Calculated properties

With DFT-PBEsol, we obtain for Cu$_6$Ga$_2$Al (11$\bar{2}$1) in No. 189 a γ$_{surf}$ of 1.22 J/m2.